* underdense amorphous InGaZnO₄ of density 4.75 g/cm³, O atom (bonded to 3 In; 2.68 Å from the defect) at interstitial H (charge -1; as H on metal; nearest metals Ga at 1.7 Å, In at 2.0 Å, In at 2.4 Å, In at 3.2 Å and Ga at 3.4 Å): r2SCAN (remark: such values missed their lab check; a learned potential made the glass; usually not the lowest form at this charge) ¹⁷O NMR quadrupolar coupling parameter C_Q 3.72 MHz, electric field gradient asymmetry parameter 0.41